Calculated properties

the aqueous cleavage of the Si-O bond of Si(NH2)(OH)2-OSiH3 (a cluster model of silicon oxynitride) by OH⁻ with N(CH3)4⁺, 3 further explicit waters, etchant at 1 mol/L, its parts already together, an alternative to the lowest path found, associative path / r²SCAN-D4/SMD//B3LYP-D4 (remark: this method missed its lab check) / free energy of activation ΔG_act (25 °C, max. rise from reactants or any prior minimum) 59.2 kJ mol⁻¹
step RhF6* + Si* → RhF5* + SiF* on Rh(111) with a preadsorbed Si coverage of 9.9 nm⁻², slab area 1.01 × 10⁻¹⁴ cm² per cell / harmonic transition-state theory on RPBE//rev-vdW-DF2 (remark: an adsorbed state may be short-lived; it may split as it lands; the surface itself rearranges; only an estimate, as no saddle converged; may be too fast, as any rise to the separated fragments isn't counted) / log10 of the forward rate constant in site⁻¹ s⁻¹ at 200 °C and unit coverages 7.5 / log10 of the forward rate constant in site⁻¹ s⁻¹ at 300 °C and unit coverages 8.4 / log10 of the forward rate constant in site⁻¹ s⁻¹ at 400 °C and unit coverages 9.0
gas-phase dissociative ionization e⁻ + Co(CO)2(NO)(PMe3) → Co(CO)2(PMe3) + NO⁺ + 2 e⁻ / PBE0-D3(BJ)//ωB97X-D3(BJ) (remark: not checked against measurements) / minimum energy thermochemically required for the reaction at 0 K 11.67 eV
amorphous In-Ga-Zn oxide (In:Ga:Zn = 4:2:3), O atom (neighbours In at 2.06 Å (which has 5 O), In at 2.17 Å (6 O), Zn at 2.17 Å (5 O), In at 2.18 Å (6 O)), defect-free, quenched sample 6, 1 eV broadening, energy scale calibrated to ZnO's measured peak / r²SCAN with a full core hole (remark: such values missed their lab check; a learned potential made the glass) / photon energy at which the O K-edge absorption cross section first reaches 0.25 Mb 531.57 eV / centre of gravity of the oxygen K-edge X-ray absorption spectrum over 528–548 eV 538.48 eV / O K-edge XAS peak position (1st of 3 peaks) 533.8 eV / energy position of oxygen K-edge XANES peak 2 of 3 538.3 eV / O K-edge absorption peak energy (3rd of 3 peaks) 540.0 eV
amorphous In-Ga-Zn-O (In:Ga:Zn = 1:2:1), Zn atom (bonded to 4 O at 1.97 to 2.07 Å), quenched structure 5, no defects / LAK on r²SCAN geometries (remark: such values missed their lab check; a learned potential made the glass) / ⁶⁷Zn NMR quadrupolar coupling parameter C_Q 17.1 MHz
amorphous indium-gallium oxide (2:1 In:Ga), O atom (bonded to 1 In and 2 Ga at 1.83 to 2.19 Å), quenched structure 3, no defects / LAK on r²SCAN geometries (remark: such values missed their lab check; a learned potential made the glass) / C_Q(¹⁷O) 5.79 MHz
C2H4 adsorbed on Al/Cu-terminated θ-CuAl2(101) / rev-vdW-DF2 (remark: this method missed its lab check) / E_ads (negative if bound) -0.51 eV / E_f (vs. CH4(g), H2(g)) 1.85 eV
MoCl5 adsorbate on the unpassivated Ta-terminated θ-TaN(0001) surface, coverage 1.12 per nm², reacted: split into MoCl2 (on Ta) and 3 × Cl (on Ta), 3 Mo-Cl bonds opened / r²SCAN+rVV10 (remark: the surface is metastable, as it has a lower form) / nonlocal dispersion contribution to the adsorption energy -1.00 eV